rhombohedral ordered Hg₀.₅Cd₀.₅Te [R3m] by r2SCAN+rVV10 → highest mode slope 6.4 cm-1/GPa, highest mode Gruneisen parameter 1.90, least Gruneisen parameter of modes from 50 cm-1 1.0, bulk modulus 43 GPa
monoclinic Ge₂P₂S₆ [Pc], at 300 K by r2SCAN+rVV10 → lattice thermal conductivity within one 100 nm grain (a) 1.2 W/(m K), lattice thermal conductivity within one 100 nm grain (b) 0.62 W/(m K), lattice thermal conductivity within one 100 nm grain (c) 1.2 W/(m K)
tetragonal TiSnO₄ [I4̄m2] by DFT (r2SCAN) → highest mode slope 6.9 cm-1/GPa, highest mode Gruneisen parameter 1.63, least Gruneisen parameter of modes from 50 cm-1 -0.92, bulk modulus 185 GPa
monoclinic Rb₃Sr₂UO₆ [C2/m] by r2SCAN+U → mean on site force constant (Rb) 46 N/m, mean on site force constant (Sr) 126 N/m, mean on site force constant (U) 474 N/m, mean on site force constant (O) 113 N/m
rhombohedral ScSiSe₃ [R3̄], at 600 K by r2SCAN+rVV10 → cubic forces at classical thermal displacements percent of harmonic 24, four phonon percent of heat carrying phonons scattering 9, tunnelling percent of conductivity 5
rhombohedral ordered Sn₀.₅Ge₀.₅Te [R3̄m], free carriers (electrons) by HSE06+SOC → Seebeck coefficient at 900 K (doping 1e+18 per cm³) 37 μV/K, Seebeck coefficient at 900 K (doping 1e+19 per cm³) -112 μV/K, Seebeck coefficient at 900 K (doping 1e+20 per cm³) -284 μV/K, Seebeck coefficient at 900 K (doping 1e+21 per cm³) -173 μV/K
B2 NiAl, at 600 K by DFT (r2SCAN) → cubic forces at classical thermal displacements percent of harmonic 24, four phonon percent of heat carrying phonons scattering 19, tunnelling percent of conductivity 2
inverse Heusler Fe₂CoGe by DFT (r2SCAN) → mean phonon frequency (Fe) 224 cm-1, mean phonon frequency (Co) 203 cm-1, mean phonon frequency (Ge) 181 cm-1
rhombohedral PbSnTe₂ [R3̄m], free carriers (electrons) by r2SCAN+SOC (remark: The undoped crystal's own electrons and holes change the coefficient by 10 μV/K or more up to 10¹⁸ per cm³ at 300 K, up to 10¹⁹ at 600 K and up to 10²⁰ at 900 K, and the second set's often at heavier doping and lower temperature too. Those values, of which some even have their sign reversed, hang on the gap, and on giving electrons and holes the same relaxation time. r2SCAN usually makes a gap too narrow. HSE06 gives these bands a gap of 0.06 eV) → Seebeck coefficient at 600 K (doping 1e+18 per cm³) 8 μV/K, Seebeck coefficient at 600 K (doping 1e+19 per cm³) -133 μV/K, Seebeck coefficient at 600 K (doping 1e+20 per cm³) -126 μV/K
monoclinic KCu₃Se₂ [C2/m] by HSE06+SOC → undoped conductivity over relaxation time (600 K) 0.00033 ×10¹⁸ per Ω m s, undoped conductivity over relaxation time (900 K) 0.015 ×10¹⁸ per Ω m s
hexagonal ScZnGe [P6₃/mmc] by DFT (r2SCAN) → superconducting temperature at other mu star (0.10) 0.00 K, superconducting temperature at other mu star (0.16) 0.00 K
orthorhombic Ca₂CuCoN₂ [Pmmm], at 600 K by DFT (r2SCAN) → frequency below which heat is carried (50%) 130 cm-1, frequency below which heat is carried (90%) 299 cm-1
monoclinic BeP₂ [C2/c] by DFT (r2SCAN) → band gap's slope at 300 K (by thermal expansion) 0.01 meV/K, band gap's zero point shift (by thermal expansion) 9 meV, band gap's shift at 300 K (by thermal expansion) 10 meV
tetragonal Pd₅SnP [P4/mmm] by DFT (r2SCAN) → plasma energy (a) 4.5 eV, plasma energy (c) 4.9 eV
Ba5Bi2O10 [Cc] by DFT (r2SCAN) → highest polar longitudinal frequency 630 cm-1
cubic CsK₂Sb by r2SCAN+rVV10 (remark: without LO-TO splitting) → highest zone-center phonon 114 cm-1
monoclinic LiTa₃O₈ [C2/c], hole carriers by HSE06+SOC → highest power factor over relaxation time (300 K) 7.7 ×10¹⁰ W/(m K² s), highest power factor over relaxation time (600 K) 15 ×10¹⁰ W/(m K² s), highest power factor over relaxation time (900 K) 18 ×10¹⁰ W/(m K² s)
γ-PdCl2 [P21/c], at 300 K by r2SCAN+rVV10 → lattice thermal conductivity within one 100 nm grain (a) 1.6 W/(m K), lattice thermal conductivity within one 100 nm grain (b) 3.2 W/(m K), lattice thermal conductivity within one 100 nm grain (c) 7.4 W/(m K)
monoclinic ZrS₃ [P2₁/m] by r2SCAN+SOC → undoped conductivity over relaxation time (best conducting, 900 K) 0.0035 ×10¹⁸ per Ω m s, undoped conductivity over relaxation time (second, 900 K) 0.00085 ×10¹⁸ per Ω m s, undoped conductivity over relaxation time (third, 900 K) 0.00024 ×10¹⁸ per Ω m s
orthorhombic Sr₅Si₂P₆ [Pbam] by r2SCAN+rVV10 → vibrational free energy (50 K) 37 meV/atom, vibrational free energy (100 K) 34 meV/atom, vibrational free energy (200 K) 18 meV/atom, vibrational free energy (298 K) -8 meV/atom, vibrational free energy (600 K) -131 meV/atom, vibrational free energy (1000 K) -352 meV/atom
orthorhombic Ba₂InTiS₅ [Cmc2₁], at 600 K by r2SCAN+rVV10 → cubic forces at classical thermal displacements percent of harmonic 28, four phonon percent of heat carrying phonons scattering 15, tunnelling percent of conductivity 24
orthorhombic AgMnSnS₄ [Imma] by DFT (r2SCAN) (remark: may be too low, without LO-TO splitting) → highest phonon frequency 361 cm-1
BiInSe2 [R3m] by r2SCAN+rVV10 → isochoric specific heat at 298 K 0.204 J/(g K)
monoclinic CsCN₅ [P2₁/c] by DFT (r2SCAN) → vibrational free energy (50 K) 117 meV/atom, vibrational free energy (100 K) 114 meV/atom, vibrational free energy (200 K) 101 meV/atom, vibrational free energy (298 K) 82 meV/atom, vibrational free energy (600 K) -1 meV/atom, vibrational free energy (1000 K) -158 meV/atom
orthorhombic Rb₂ZnH₄ [Pnma], hole carriers by HSE06+SOC → Seebeck coefficient at 600 K (doping 1e+18 per cm³) 740 μV/K, Seebeck coefficient at 600 K (doping 1e+19 per cm³) 541 μV/K, Seebeck coefficient at 600 K (doping 1e+20 per cm³) 343 μV/K, Seebeck coefficient at 600 K (doping 1e+21 per cm³) 149 μV/K
monoclinic LuYO₃ [C2] by DFT (r2SCAN) (remark: signs depend on the cell's orientation) → piezoelectric strain coefficient (d14) -0.2 pC/N, piezoelectric strain coefficient (d16) -0.5 pC/N, piezoelectric strain coefficient (d21) -0.2 pC/N, piezoelectric strain coefficient (d22) 0.0 pC/N, piezoelectric strain coefficient (d23) -0.1 pC/N, piezoelectric strain coefficient (d25) 0.1 pC/N
monoclinic InAsS [P2₁/m], at 300 K by r2SCAN+rVV10 → cubic forces at classical thermal displacements percent of harmonic 18, four phonon percent of heat carrying phonons scattering 30, tunnelling percent of conductivity 12
rhombohedral LiC₃O₃N₃H₃Cl [R3m] by DFT (r2SCAN) → powder d 1.13 pm/V, largest d with pump and harmonic polarised alike 1.65 pm/V, Miller ratio 0.289 pm/V
sylvanite AgAuTe₄, free carriers (electrons) by r2SCAN+SOC (remark: The undoped crystal's own electrons and holes change the coefficient by 10 μV/K or more up to 10¹⁹ per cm³ at 300 K, up to 10²⁰ at 600 K and up to 10²⁰ at 900 K, and the second set's often at heavier doping and lower temperature too. Those values, of which some even have their sign reversed, hang on the overlap, and on giving electrons and holes the same relaxation time. r2SCAN can close a real gap. HSE06 gives these bands a gap of 0.05 eV) → Seebeck coefficient at 300 K (doping 1e+18 per cm³) 2 μV/K, Seebeck coefficient at 300 K (doping 1e+19 per cm³) -9 μV/K, Seebeck coefficient at 300 K (doping 1e+20 per cm³) -67 μV/K, Seebeck coefficient at 300 K (doping 1e+21 per cm³) -39 μV/K
tetragonal ordered Mg₀.₅Zn₀.₅Se [I4̄2d] by r2SCAN+rVV10 → mean phonon frequency (Mg) 255 cm-1, mean phonon frequency (Zn) 145 cm-1, mean phonon frequency (Se) 149 cm-1
tetragonal Sr₂FeO₃Cl [P4/nmm] by r2SCAN+U → rms displacement along one axis at 0 K (Sr) 0.040 Å, rms displacement along one axis at 0 K (Fe) 0.038 Å, rms displacement along one axis at 0 K (O) 0.060 Å, rms displacement along one axis at 0 K (Cl) 0.056 Å
kutnohorite CaMn(CO₃)₂ by r2SCAN+U → highest mode slope 5.3 cm-1/GPa, highest mode Gruneisen parameter 0.34, least Gruneisen parameter of modes from 50 cm-1 -2.6, bulk modulus 91 GPa